Formula	Case	Theory	Shortest bond length between an O atom of the adsorbate and an Hf atom of the surface [Å]	Largest-magnitude change in O-H bond length on adsorption (signed) [Å]
OH adsorbed on hydroxylated monoclinic HfO2(-111), with 2.3 terminal OH and 2.3 bridging OH per nm²	coverage 0.76 per nm², intact	r2SCAN+rVV10	2.21	-0.010